DFT results

PBE+D4 predicts that a neutral missing aluminum atom (next to 4 As) in AlAs2Ga2N (Pm, monoclinic) (24-atom host supercell, chemical potentials taken from the elemental phases) (remark: doubtful: it includes the strain energy of another functional's geometry) has a formation enthalpy of 2.3 eV.

PBEsol gives a neutral cobalt-on-nickel antisite defect in CoNi2Si6 (Immm, orthorhombic) (36-atom host supercell, chemical potentials taken from the elemental phases) a formation enthalpy of -0.5 eV.

PBE+D3(BJ) gives a neutral missing antimony atom (next to 2 Se and 4 Te) in Sb4Se3Te3 (P-1, triclinic) (30-atom host supercell, chemical potentials taken from the elemental phases) (remark: doubtful) a formation enthalpy of 1.5 eV.

PBE predicts that a neutral Si vacancy in FeB-type TiSi (Pnma) (32-atom cell, Ti-rich) has a formation enthalpy of 1.2 eV.

r²SCAN gives a neutral missing silicon atom in EuGe2-type calcium disilicide (supercell of 27 atoms, under calcium-rich conditions) (remark: doubtful: it includes the strain energy of another functional's geometry) a formation enthalpy of 0.6 eV.

PET-MAD-S 1.6 (machine-learned potential) predicts that a neutral nitrogen interstitial defect in ThCr2Si2-type Ir2Si2Y (25-atom host supercell, chemical potentials taken from the elemental phases) has a formation enthalpy of -0.2 eV.

PET-OMat-S (machine-learned potential) predicts that a neutral Te vacancy (site 3 of 6) in a sheet of BiSb3Te6 (20-atom cell, from the pure elements) has a formation enthalpy of 1.8 eV.

LDA gives a neutral S vacancy (next to 2 Sn and 1 V) in SnNbVS6 (Cm) (27-atom cell, from the pure elements) (remark: doubtful: it includes the strain energy of another functional's geometry) a formation enthalpy of 1.0 eV.

PBEsol predicts that a neutral antimony-on-indium antisite defect (site 1 of 6) in AsIn6P4Sb (Pm, monoclinic) (24-atom host supercell, chemical potentials taken from the elemental phases) has a formation enthalpy of 1.8 eV.

PBE predicts that a neutral missing zinc atom (14-fold site) in Ta4Zn5 (I4/mmm, tetragonal) (supercell of 27 atoms, under tantalum-rich conditions) has a formation enthalpy of 1.8 eV.

PBE predicts that a neutral missing silicon atom (site 1 of 7) in Ge3Si7 (Cm, monoclinic) (supercell of 30 atoms, under silicon-rich conditions) has a formation enthalpy of 3.4 eV.

r²SCAN predicts that a neutral missing nitrogen atom (site 5 of 6) in Al6N8SiZn (Pm, monoclinic) (32-atom host supercell, chemical potentials taken from the elemental phases) has a formation enthalpy of 6.4 eV.